{"formula": "SiO2/GaN (polar faces)", "case": "Ga dangling bond (backed by three N) with added O (charge +1; 0.3 Å into the GaN from the interface at the Ga face (0001) of GaN; nearest its centre are Ga at 0.9 Å, O at 0.9 Å and N at 1.8 Å) in a stack", "xc": "PBEsol on HSE06 geometries", "remark": "atoms' shifts narrowly missed their lab check; one small model of the interface", "initial-state Ga 2p binding-energy shift caused by the defect (one atom 0.9 Å from the defect's centre) [eV]": 1.46, "initial-state N 1s binding-energy shift caused by the defect (one atom 1.8 Å from the defect's centre) [eV]": 1.85, "initial-state N 1s binding-energy shift caused by the defect (one atom 2.4 Å from the defect's centre) [eV]": 0.78, "initial-state N 1s binding-energy shift caused by the defect (one atom 2.5 Å from the defect's centre) [eV]": 0.89, "initial-state Ga 2p binding-energy shift caused by the defect (one atom 3.0 Å from the defect's centre) [eV]": 0.38, "initial-state Ga 2p binding-energy shift caused by the defect (one atom 3.1 Å from the defect's centre, the lower in value of 2 sorts there) [eV]": 0.21}
{"formula": "Al2O3 on GaN(0001)", "case": "Ga vacancy (charge -3; 4.2 Å into the GaN from the interface at the N face (000-1) of GaN; nearest its centre are N at 2.1 Å, N at 2.2 Å and N at 2.2 Å) in a stack", "xc": "PBEsol on HSE06 geometries", "remark": "atoms' shifts narrowly missed their lab check; one small model of the interface; the glass has partly ordered", "initial-state Ga 2p binding-energy shift caused by the defect (mean over 2 atoms 3.2 Å from the defect's centre, the lower in value of 2 sorts there) [eV]": -1.32, "initial-state Ga 2p binding-energy shift caused by the defect (one atom 3.2 Å from the defect's centre, the higher in value of 2 sorts there) [eV]": -1.28, "initial-state N 1s binding-energy shift caused by the defect (one atom 3.2 Å from the defect's centre) [eV]": -1.12}
{"formula": "epitaxial Al0.25Ga0.75N on GaN(0001) with no misfit strain relaxation", "case": "N vacancy with added F (charge 0; 2.2 Å into the GaN from the interface at the Ga face (0001) of GaN; nearest its centre are F at 0.0 Å, Ga at 1.9 Å and Ga at 1.9 Å) in a stack", "xc": "PBEsol on HSE06 geometries", "remark": "atoms' shifts narrowly missed their lab check; one small model of the interface; the alloy is an ordered stand-in", "initial-state Ga 2p binding-energy shift caused by the defect (one atom 1.9 Å from the defect's centre, the lower in value of 2 sorts there) [eV]": 0.41, "initial-state Ga 2p binding-energy shift caused by the defect (one atom 1.9 Å from the defect's centre, the higher in value of 2 sorts there) [eV]": 0.49, "initial-state Ga 2p binding-energy shift caused by the defect (one atom 2.3 Å from the defect's centre) [eV]": 0.07, "initial-state N 1s binding-energy shift caused by the defect (one atom 2.5 Å from the defect's centre) [eV]": -0.04, "initial-state N 1s binding-energy shift caused by the defect (one atom 2.6 Å from the defect's centre) [eV]": -0.04, "initial-state Ga 2p binding-energy shift caused by the defect (one atom 2.8 Å from the defect's centre, the lower in value of 2 sorts there) [eV]": -0.14}
{"formula": "HfO2 on InGa3Zn2O8 (both amorphous)", "case": "O vacancy with 2 N in place of 2 O beside it (charge 0; 0.2 Å into the amorphous InGa3Zn2O8 from the interface; nearest its centre are N at 1.2 Å, Ga at 1.2 Å and Hf at 1.8 Å) in a stack", "xc": "PBEsol on HSE06 geometries", "remark": "atoms' shifts narrowly missed their lab check; one small model of the interface; includes a wider rearrangement of the stack; atoms move off their sites", "initial-state Ga 2p binding-energy shift caused by the defect (one atom 2.9 Å from the defect's centre) [eV]": 0.06, "initial-state O 1s binding-energy shift caused by the defect (one atom 3.0 Å from the defect's centre) [eV]": -0.10, "initial-state Hf 4f binding-energy shift caused by the defect (one atom 3.7 Å from the defect's centre) [eV]": -0.26, "initial-state O 1s binding-energy shift caused by the defect (one atom 3.7 Å from the defect's centre) [eV]": 0.19, "initial-state O 1s binding-energy shift caused by the defect (one atom 3.8 Å from the defect's centre, the lower in value of 2 sorts there) [eV]": -0.02, "initial-state O 1s binding-energy shift caused by the defect (one atom 3.8 Å from the defect's centre, the higher in value of 2 sorts there) [eV]": 0.19}